Calculated properties

| Formula | Space group | Theory | Lowest optical phonon at the zone centre (negative if imaginary) [cm⁻¹] |
|---|---|---|---|
| tetragonal Ag5Cu | P4/mmm | MACE-MPA-0 (machine-learned potential) | 54.31 |